First-principles data

[r2SCAN+rVV10] RuAs2(010) [Pnnm]/AgCoO2(10-14) [P63/mmc] interface: separation work = 1.98 J m-2, shortest interfacial contact distance = 2.06 angstrom, interface dipole potential = -0.77 eV
[r2SCAN+rVV10 with HSE06 band edges] YAg(110) [Pm-3m] on top of ZnSe(110) [F-43m] (remark: this method failed a lab check: a barrier's change between two metals on one substrate): Schottky barrier to the conduction band = 0.63 eV, Schottky barrier to the valence band = 1.72 eV
[r2SCAN+rVV10] Fm-3m Ir(110) on P31c Si3N4(10-10): shortest interfacial contact distance = 2.06 angstrom, interface dipole potential = -1.16 eV
[r2SCAN+rVV10 with HSE06 band edges] monolayer GaSe on Ti(11-20) (remark: the sheet didn't stay whole; this method failed a lab check: a barrier's change between two contacts, against spectra): Schottky barrier to the conduction band = 1.66 eV, Schottky barrier to the valence band = 1.328 eV
[r2SCAN+rVV10] Co(0001) in contact with Ti-terminated Ti2SC(0001): ideal work of separation (W_sep) = 4.61 J m-2, Wad (capped at 2γ_metal) = 4.61 J m-2, equilibrium wetting angle θeq = 36 °, interface spacing = 2.23 angstrom
[r2SCAN with HSE06 band edges] TiPt3 on top of AlN(0001) (remark: this method failed its lab check): Schottky barrier to the conduction band = 3.61 eV, Schottky barrier to the valence band = 2.00 eV
[r2SCAN+rVV10 with HSE06 band edges] Zr(0001) in contact with Sr-terminated SrHfO3(010): Schottky barrier to the conduction band = 1.18 eV
[r2SCAN+rVV10] Al(001) in contact with B-terminated NbB2(0001): ideal work of separation (W_sep) = 2.76 J m-2, Wad (capped at 2γ_metal) = 2.39 J m-2, equilibrium wetting angle θeq = 0 °, interface spacing = 1.83 angstrom
[HSE] N-for-C substitution at the interface of an Ti(0001) film on 4H-SiC(0001), areal density 3.05 × 10¹⁴ cm⁻² (remark: the cell has a built-in field; an idealized interface; the same calculation in r2SCAN failed its lab check on Si and Ge): Schottky barrier height for electrons = 0.60 eV, φB,p = 2.54 eV
[HSE06+SOC] ZnSe/AlAs heterojunction, (110) orientation, at the in-plane lattice constant of GaAs: VBO (ZnSe relative to AlAs) = -0.522 eV, calculated band gap of ZnSe = 2.318 eV, calculated band gap of AlAs = 1.969 eV; vs experiment: the interface of AlAs with ZnSe: valence band offset = 0.2 eV (in size, (001) face, Se-rich interface)
[dielectric-dependent PBE0] Mg0.7Al0.3O1.15/GaSb (remark: a learned potential made the glass; this method failed its lab check): calculated insulator band gap = 6.147 eV
[r2SCAN+rVV10] Pmc21 InGaN2(100) [wurtzite (11-20)] on P42/nmc ZrO2(001): separation work = 1.61 J m-2, shortest interfacial contact distance = 1.88 angstrom, interface dipole potential = -0.23 eV
[r2SCAN+rVV10 with HSE06 band edges] ThSe2(001) [Pnma]/KInTe2(100) [I4/mcm] interface: VBO (ThSe2 relative to KInTe2) = 0.27 eV, CBO (ThSe2 relative to KInTe2) = -0.29 eV
[r²SCAN] ZrNi2Ga on top of ZnO(000-1): energy per unit interface area = -2.31 J m-2
[r2SCAN+rVV10] WSi2(110) [I4/mmm]/Na3As(0001) [P63/mmc] interface: shortest interfacial contact distance = 2.51 angstrom, interface dipole potential = 2.39 eV
[r²SCAN] Ge/Si0.25Ge0.75(001) heterojunction with an interfacial Ge or Si atom replaced by Zn, areal density 1.59 × 10¹⁴ cm⁻² (remark: the alloy is an ordered stand-in): bulk-to-interface segregation energy ΔE_seg (Si0.25Ge0.75 bulk reference) = -0.16 eV, energy of segregation from the germanium interior to the interface = 0.04 eV, partitioning energy (bulk Ge minus bulk Si0.25Ge0.75) = -0.20 eV